{"compound": "Na2CaUSe4", "space_group": "P2/m", "method": "r2SCAN+rVV10", "NN U–Se separation [Å]": 2.79, "NN Ca–Se separation [Å]": 2.92, "NN Na–Se separation [Å]": 2.96}
{"compound": "TaCo4B2", "space_group": "Cmmm", "method": "r2SCAN", "dNN(B–B) [Å]": 1.74, "NN Co–B separation [Å]": 2.11, "NN Ta–B separation [Å]": 2.53}
{"compound": "YMn6Ge6", "space_group": "Immm", "method": "r2SCAN", "dNN(Ge–Ge) [Å]": 2.50, "NN Mn–Ge separation [Å]": 2.50, "NN Y–Ge separation [Å]": 2.82}
{"compound": "Ba4LaCrTi4O15", "space_group": "Cmmm", "method": "r2SCAN+U", "NN Ti–O separation [Å]": 1.94, "NN Cr–O separation [Å]": 1.99, "NN La–O separation [Å]": 2.68, "NN Ba–O separation [Å]": 2.75}
{"compound": "CuZnI3", "space_group": "P-1", "method": "r2SCAN+rVV10", "dNN(Cu–Cu) [Å]": 2.53, "NN Cu–I separation [Å]": 2.60, "NN Zn–I separation [Å]": 2.63}
{"compound": "MnFeTe4", "space_group": "P2/m", "method": "r2SCAN+rVV10", "NN Fe–Te separation [Å]": 2.65, "NN Mn–Te separation [Å]": 2.69}
{"compound": "Y3Cu4Si2", "space_group": "C2/m", "method": "r2SCAN", "NN Cu–Si separation [Å]": 2.37, "NN Y–Cu separation [Å]": 2.99}
{"compound": "Sc4Ag3Ga", "space_group": "R-3m", "method": "r2SCAN", "NN Sc–Ag separation [Å]": 2.92, "NN Sc–Ga separation [Å]": 2.92}
{"compound": "PbYbBr4", "space_group": "P2/m", "method": "r2SCAN+rVV10", "NN Yb–Br separation [Å]": 2.88, "NN Pb–Br separation [Å]": 3.03}
{"compound": "TbPdAs", "space_group": "Pnma", "method": "r2SCAN", "NN Pd–As separation [Å]": 2.62, "NN Tb–As separation [Å]": 2.92}
{"compound": "La6CoIr2Pt", "space_group": "R3", "method": "r2SCAN", "NN La–Co separation [Å]": 2.78, "NN La–Ir separation [Å]": 2.89, "NN La–Pt separation [Å]": 2.97}
{"compound": "Sc2ZrGa2", "space_group": "P4/mbm", "method": "r2SCAN", "dNN(Ga–Ga) [Å]": 2.65, "NN Sc–Ga separation [Å]": 2.78, "NN Zr–Ga separation [Å]": 2.99}
{"compound": "Mg3Pd13", "space_group": "Amm2", "method": "r2SCAN", "NN Mg–Pd separation [Å]": 2.68}
{"compound": "SiH3F (monofluorosilane)", "space_group": "P21/c", "method": "r2SCAN+rVV10", "NN Si–H separation [Å]": 1.47, "NN Si–F separation [Å]": 1.62}
{"compound": "Fe2NiIr", "space_group": "I4/mmm", "method": "r2SCAN", "NN Fe–Ir separation [Å]": 2.56, "NN Fe–Ni separation [Å]": 2.56}
{"compound": "RbLi2F3", "space_group": "I4/mmm", "method": "r2SCAN", "NN Li–F separation [Å]": 1.88, "NN Rb–F separation [Å]": 2.73}